{"compound": "monoclinic ordered YTa0.5Nb0.5O4", "space_group": "#5", "system": "neutral antisite niobium on the yttrium sublattice (site 2 of 2), vs. pure elements, 24 atoms/cell", "method": "DFT (LDA)", "remark": "doubtful: it includes the strain energy of another functional's geometry", "E_f [eV]": 6.1}
{"compound": "orthorhombic NiPtSi2", "space_group": "#26", "system": "neutral interstitial platinum, vs. pure elements, 32 atoms/cell", "method": "DFT-PBE", "remark": "doubtful: it includes the strain energy of another functional's geometry", "E_f [eV]": 1.2}